Task: estimate the r2SCAN+rVV10 result for NH4N5 in Pcca.
Answer: bulk modulus 24 GPa